According to r²SCAN, a lithium–vacancy defect pair (Li_Al–V_N) in wurtzite AlN in P63mc (ground-state configuration in each charge state) (remark: not checked against measurements) has a (+/0) charge transition level above the VBM of 1.24 eV, a pressure derivative of the (+1/0) level position above the valence-band maximum of -26 meV/GPa and a pressure coefficient of E_C − ε(+1/0) of 68 meV/GPa.

At the DD-r2SCAN level, a fluorine–hydrogen defect pair (F_O–H_i) in monoclinic HfO2 (O site type: 3 × Hf at mean 2.08 Å, spin polarization 0 μB at q = +2 and 1 μB at q = +1) (remark: one charge is never the lowest (negative U); the pair isn't bound at some charges) shows a (2+/+) charge transition level above the VBM of 5.83 eV and a (2+/+) charge transition level below the CBM of 0.75 eV.